With LDA, we obtain for PdNi7 (P2/m) ((001) in-plane biaxial strain of +1.5%) a magnetic moment per atom of 0.6 μ_B/atom.
Calculations on Au2CoIn (P3m1) (in the unit cell of Au2AgIn) with MS2 yield a magnetic moment per atom of 0.5 μ_B/atom.
Calculations on ZnCr2Te4 (Fd-3m) with GGA-PBE yield a magnetic moment per atom of 0.9 μ_B/atom.
With PBE+D3(BJ), we obtain for NiIrCl6 (C2) a magnetic moment per atom of 0.1 μ_B/atom.
With LAK, we obtain for CoNiCuAl (P4mm) (in the unit cell of IrNiCuAl) a magnetic moment per atom of 0.5 μ_B/atom.
With GGA-PBEsol, we obtain for CoCu (P-6m2) (uniaxial strain ε = +0.8% along [11-20]) a magnetic moment per atom of 0.8 μ_B/atom.
With GGA-PBEsol, we obtain for iron (Fe) (I4/mmm) ((110) in-plane biaxial strain of -1.2%) a magnetic moment per atom of 0.0 μ_B/atom. In experiments on Fe (bct, I4/mmm), the saturation moment per atom is 2.2 μB (40 K, 0.8 nm film on MgO(001), Au capped, polarised neutron reflection).
Calculations on Fe2WMoO8 (P2) ((010) in-plane biaxial strain of +1.6%) with GGA-PBE yield a magnetic moment per atom of 0.7 μ_B/atom.
With GGA-PBEsol, we obtain for Ce2RuAlO6 (P4/mmm) (at 2.5 GPa) a magnetic moment per atom of 0.1 μ_B/atom.
Calculations on lanthanum ferrite (LaFeO3) (P3m1) (in the unit cell of LaScO3) with GGA-PBEsol yield a magnetic moment per atom of 1.0 μ_B/atom. When unstrained LaFeO3 (orthorhombic perovskite, Pnma) is measured, the saturation moment per atom is 0.0088 μB (single crystal, in a saturating field, weak ferromagnetic moment of canted antiferromagnet).
Calculations on CdMn2P2O10 (Fddd) with r²SCAN yield a magnetic moment per atom of 0.4 μ_B/atom.
Calculations on Sr2HfMnO6 (P4/mmm) (uniaxial strain ε = -1% along [001]) with GGA-PBEsol (remark: not the ground state) yield a magnetic moment per atom of 0.3 μ_B/atom.